monoclinic HfSn3S5Se3 in Cm, tellurium atom occupying a selenium lattice site (Te_Se) (site 2 of 3), substitution level 1/6 by r²SCAN → unit-cell edge length a 12.85 Å, b 7.693 Å, c 7.458 Å, average distance from the dopant site to its 3 nearest neighbors 2.867 Å, ΔV/V (per-atom volumes) 1.759 %
tetragonal BaMg2Ge2 in I4/mmm by rVV10 → DOS within ~0.2 eV of E_F 0.367 states/eV per atom
hexagonal CaYPd4Al2(11-20) surface in P-6m2, d_slab = 6.5 Å by HSE06 → E_vac − E_F 3.69 eV
tetragonal SrCuF4 in I4/mcm, chlorine atom occupying a fluorine lattice site (Cl_F), substitution level 1/16 by B1WC → theoretical ε(lowest unoccupied) − ε(highest occupied) 3.651 eV, net magnetic moment of the simulation cell (spin only) 4 Bohr magnetons, largest local magnetic moment (spin contribution) 0.777 Bohr magnetons
rhombohedral Mo3Ir2Cu3 in R32, neutral copper vacancy defect (Vac_Cu), 32 atoms/cell by r²SCAN → DOS within ~0.4 eV of E_F 0.656 states/eV per atom
MgCN2 in R-3m, Ta substituting for Mg, 1 in 16 by HSE06+SOC → theoretical largest energy gap near the Fermi level 3.030 eV, theoretical ε(lowest unoccupied) − ε(highest occupied) 1.712 eV, net magnetic moment of the simulation cell (spin only) 2.952 Bohr magnetons, largest local magnetic moment (spin contribution) 1.843 Bohr magnetons, highest atom-resolved orbital moment m_L in absolute value 0.207 Bohr magnetons
K2SeSO8 in P1 by vdW-DF-cx → mean atomic volume 15.5 Å³ per atom
tetragonal VPt14Zn in P4/mmm, nickel atom occupying a platinum lattice site (Ni_Pt) (site 1 of 5), substitution level 1/28 by PET-OMat-S (machine-learned potential) → ΔE_sub -0.27 eV